Q: What does GGA-PBEsol give for Ge7Si5C2 (R3m)?
A: The bulk modulus B is 90 GPa.

Q: What does LDA give for a sheet of InSe?
A: The calculated energy gap is 1.34 eV.

Q: What does r²SCAN give for triclinic Tl2In2ZrTe4 (P-1)?
A: The avg. distance from In to its 4 NNs is 3.259 Å.

Task: estimate the GGA-PBEsol result for the (001) surface of BaAgBiS3 (P21/m) (8.8 Å film).
Answer: electron affinity 3.55 eV

Q: What does optPBE-vdW give for orthorhombic Ag5Cu4(010) (Fmmm) (8.1-Å-thick slab)?
A: The DOS within ~0.2 eV of E_F is 0.338 states/eV per atom.

Task: estimate the PBEsol+D3(BJ) result for monoclinic K2HgTe2 (C2/m) (remark: doubtful: it includes the strain energy of another functional's geometry).
Answer: E_form -0.59 eV/atom

Task: estimate the PET-OMAD-S (machine-learned potential) result for orthorhombic BaSrLa2Ni2O8 (Amm2).
Answer: bulk modulus B 132 GPa

Task: estimate the HSE result for cubic AgSbTe2(110) (Fd-3m) (6.0-Å-thick slab) (remark: doubtful: it includes the strain energy of another functional's geometry).
Answer: γ_surf 0.10 J/m2

Q: What does r2SCAN+SOC give for cubic Cs2TlMnCl6(110) (Fm-3m) (7.5-Å-thick slab)?
A: The ionization potential is 6.04 eV.

Q: What does GGA-PBEsol give for tetragonal SrCuSF(100) (P4/nmm) (17.5-Å-thick slab)?
A: The ionization potential is 3.67 eV.

Task: estimate the mBEEF result for cubic MoCr(311) (Fd-3m) (7.2-Å-thick slab).
Answer: work function 3.93 eV

Task: estimate the r2SCAN+rVV10 result for an Al_{Sn} center (site 2 of 3) in trigonal ordered Sn0.1875Ge0.75Si0.0625 (P3m1) (1/9 substitution) (remark: doubtful).
Answer: total spin moment per cell 0.296 μ_B and largest on-site spin moment 0.027 μ_B

Q: What does vdW-DF3-opt2 give for the (0001) surface of Pt4B (R-3m) (5.3 Å film)?
A: The work function is 5.73 eV.

Q: What does HSE give for a neutral V_{Ag} center in trigonal Ag2Cu7 (P-31m) (27-atom cell, Ag-rich growth conditions) (remark: doubtful: it includes the strain energy of another functional's geometry)?
A: The defect formation enthalpy ΔH_f is 0.11 eV.

Q: What does r²SCAN give for tetragonal AgAl(100) (P4/nmm) (5.7-Å-thick slab)?
A: The average nearest-neighbor distance is 2.730 Å, the vertical distance between the film's topmost and bottommost nuclei is 4.233 Å and the shortest nearest-neighbor distance is 2.656 Å.

Task: estimate the r2SCAN+SOC result for tetragonal Na3TaS4(100) (I-42m) (9.2-Å-thick slab) (remark: doubtful: it includes the strain energy of another functional's geometry).
Answer: γ_surf 0.44 J/m2

Q: What does r2SCAN+D3(BJ)-ATM give for a neutral Tl_{Ta} center in orthorhombic Fr2TlTaO4 (Imm2) (periodic cell with 32 atoms)?
A: The total spin moment per cell is 2 μ_B and the largest on-site spin moment is 0.449 μ_B.

Q: What does GGA-PBEsol give for Au3Ag2Zn2 (C2/m)?
A: The average volume per atom is 16.0 Å3/atom.

In experiments on undoped TeI (β, C2/m), the band gap is 0.78 eV (single crystal, thermal gap from conductivity, electrical conductivity vs temperature).
Q: What does HSE06+D3(BJ) give for a neutral Te vacancy (5-fold site) in β-TeI (C2/m) (24-atom cell)?
A: The calculated maximum gap around the Fermi energy is 0.825 eV.

Task: estimate the r²SCAN result for an Ag_{Rh} center (next to 12 Nb and 2 Rh) in orthorhombic Nb13Rh3 (Amm2) (1/6 substitution).
Answer: unit cell dimension a 6.566 Å, lattice constant b 9.228 Å, unit-cell parameter c 9.123 Å, mean dopant-site bond length (CN = 14) 3.033 Å and volumetric strain based on volume per atom 0.636 %

Task: estimate the HSE result for a Cr_{Mo} center (site 1 of 2) in orthorhombic TaW4Mo3 (Pmmm) (1/12 substitution).
Answer: DOS within ~0.4 eV of E_F 0.341 states/eV per atom

Task: estimate the HSEsol result for the (100) surface of Hf2Ti4In3 (C2/m) (20.7 Å film).
Answer: DOS within ~0.2 eV of E_F 0.548 states/eV per atom

Task: estimate the HSE result for monoclinic PtAuAg2(010) (C2/m) (5.6-Å-thick slab).
Answer: DOS within ~0.2 eV of E_F 0.201 states/eV per atom

Task: estimate the AM05 result for Pb substituting for Cr in KCrS2 (R3m) (1 in 7).
Answer: total spin moment per cell 17 μ_B and largest on-site spin moment 2.902 μ_B